First-principles data

When a neutral germanium-on-palladium antisite (GePd) (10-fold site) in Ca2Pd6Ge3 [P31m] (33-atom supercell, elemental reference states) is calculated with DFT (r2SCAN), the formation energy is 0.39 eV. We ran hybrid DFT (HSE06) on SrScCuTe3 [Cmcm] and found that its calculated direct gap Eg,dir is 1.243 eV.